DFT results

Task: estimate the DFT-PBEsol result for the (100) surface of MgZnS2 (Pmn21) (11.7 Å film).
Answer: surface energy γ 0.51 J m-2

Q: What does SevenNet-0 (machine-learned potential) give for IrCo₅(010) (Cm) (film 7.6 angstroms in thickness)?
A: The surface energy γ is 2.56 J m-2.

Task: estimate the SevenNet-l3i5 (machine-learned potential) result for the (11-20) surface of NiAgF2 (R-3m) (4.4 Å film).
Answer: surface energy γ 0.71 J m-2

Q: What does DFT (r2SCAN) give for the (001) surface of HfS2 (Fd-3m) (7.7 Å film)?
A: The surface energy γ is 0.61 J m-2.

Q: What does DFT-PBEsol give for Ni₆GaAl₅(010) (Cmmm) (film 6.1 angstroms in thickness)?
A: The surface energy γ is 1.79 J m-2.

Q: What does MACE-MPA-0 (machine-learned potential) give for Ga₂SbS₄(100) (I4/m) (film 10.8 angstroms in thickness)?
A: The surface energy γ is 0.13 J m-2.

Q: What does DFT (LDA) give for PdCrO₄(110) (I4₁md) (film 4.5 angstroms in thickness) (remark: doubtful: it includes the strain energy of another functional's geometry)?
A: The surface energy γ is 0.73 J m-2.

Q: What does HISS give for BaAgSn(001) (P2₁3) (film 14.5 angstroms in thickness) (remark: doubtful: it includes the strain energy of another functional's geometry)?
A: The surface energy γ is 0.54 J m-2.

Q: What does vdW-DF3-opt2 give for Ca₃AgIn₂(110) (P4/mmm) (film 13.1 angstroms in thickness) (remark: doubtful: it includes the strain energy of another functional's geometry)?
A: The surface energy γ is 0.74 J m-2.

Task: estimate the HISS result for the (100) surface of MgZn2Se2Te (Imm2) (4.1 Å film) (remark: doubtful: it includes the strain energy of another functional's geometry).
Answer: surface energy γ 0.28 J m-2

Q: What does hybrid DFT (HSE06) give for IrRhZnSi(110) (F-43m) (film 4.2 angstroms in thickness) (remark: doubtful: it includes the strain energy of another functional's geometry)?
A: The surface energy γ is 1.63 J m-2.

Task: estimate the DFT (r2SCAN) result for PtCuAl(110) (F-43m) (film 6.1 angstroms in thickness).
Answer: surface energy γ 1.30 J m-2

Task: estimate the HSE12 result for Pb₂CdS₃(001) (Cmcm) (film 5.8 angstroms in thickness) (remark: doubtful: it includes the strain energy of another functional's geometry).
Answer: surface energy γ 0.08 J m-2

Task: estimate the DFT (r2SCAN) result for In₃AlN₃P(010) (Cm) (film 10.7 angstroms in thickness).
Answer: surface energy γ 1.24 J m-2

Task: estimate the DFT (LDA) result for LiInSe₂(10-10) (R-3m) (film 5.6 angstroms in thickness) (remark: doubtful: it includes the strain energy of another functional's geometry).
Answer: surface energy γ 0.69 J m-2

Task: estimate the DFT (LDA) result for Be₂Ru(10-10) (P6₃/mmc) (film 3.7 angstroms in thickness) (remark: doubtful: it includes the strain energy of another functional's geometry).
Answer: surface energy γ 3.50 J m-2